{"compound": "scheelite calcium tungsten oxide", "system": "uniaxial strain ∥ [001]: +2%", "method": "RS-DDH", "calculated minimum direct band gap [eV]": 6.753}
{"compound": "orthorhombic V3Ir5", "space_group": "Amm2", "method": "MS2", "near-Fermi-level density of states (DOS, window half-width ≈ 0.2 eV) [states/eV per atom]": 0.754}
{"compound": "monoclinic SrTe2", "space_group": "C2/c", "method": "r²SCAN", "mean distance between the Te site and its first-shell neighbors [Å]": 2.834}
{"compound": "HfSH2", "space_group": "Pmn21", "system": "on the lattice of HfSeH2", "method": "HSE06", "remark": "without LO-TO splitting", "highest phonon wavenumber at q = 0 (without LO–TO splitting) [cm⁻¹]": 1440}
{"compound": "V2MoCr", "space_group": "F-43m", "system": "+1.5% biaxial strain in the (001) plane", "method": "PBEsol", "mean atomic volume [A^3/atom]": 13.2}
{"compound": "orthorhombic ordered Hg0.5Cd0.5Te", "space_group": "Pmc2_1", "method": "r²SCAN", "mean atomic volume [A^3/atom]": 35.4}
{"compound": "orthorhombic Ca2AlSi", "space_group": "Amm2", "method": "SCAN", "formation energy per atom [eV atom⁻¹]": -0.45}
{"compound": "Zn5SSe4", "space_group": "R3m", "method": "LDA", "mean atomic volume [A^3/atom]": 21.2}
{"compound": "CoMgSb", "space_group": "F-43m", "method": "HISS", "bulk elastic modulus [GPa]": 103}
{"compound": "tetragonal aluminium tantalate (AlTaO4)", "space_group": "I4_1md", "method": "r²SCAN", "minimum optical phonon frequency ω_min at the Γ point (imaginary modes negative) [cm⁻¹]": 107.2, "average ε∞": 4.304, "polarization-averaged long-wavelength refractive index": 2.075, "ne − no": 0.027}
{"compound": "rhombohedral NbBSe", "space_group": "R-3m", "method": "rVV10", "C33 [GPa]": 80.60, "C44 [GPa]": 19.10, "ν_VRH": 0.242}
{"compound": "cubic NbIr2Al", "space_group": "Fm-3m", "method": "HSE06", "minimum optical phonon frequency ω_min at the Γ point (imaginary modes negative) [cm⁻¹]": -159.9}
{"compound": "monoclinic ordered InGaTe0.5S2.5", "space_group": "Cm", "method": "BEEF-vdW", "electron effective mass m* [m_0]": 0.21}
{"compound": "trigonal IrRuCu2Al4", "space_group": "P3m1", "method": "PET-OMat-S (machine-learned potential)", "mean atomic volume [A^3/atom]": 14.7}
{"compound": "trigonal GaAl2N3", "space_group": "P-3m1", "method": "r²SCAN", "a-axis length [Å]": 2.898, "c-axis lattice parameter [Å]": 7.107, "D_calc [g/cm3]": 5.322, "mean nearest-neighbor separation [Å]": 2.039, "shortest N nearest-neighbour distance [Å]": 2.027, "maximum first-shell N–neighbour separation r_max [Å]": 2.088}
{"compound": "cubic TaAlCo4", "space_group": "F-43m", "system": "at the lattice parameters of TaNiCo4", "method": "HSE06", "calculated band gap [eV]": 0.00}